Calculated properties

r2SCAN run on Co3 Ir1 Ti2 [Pmn21] (remark: doubtful: it includes the strain energy of another functional's geometry) finished: energy of mixing from TiIr2 and TiCo2 in the Pnma structure = 60.28 meV/atom
r2SCAN run on Co1 Ir3 Ti2 [Pmn21] (remark: doubtful: it includes the strain energy of another functional's geometry) finished: energy of mixing from TiIr2 and TiCo2 in the Pnma structure = 18.19 meV/atom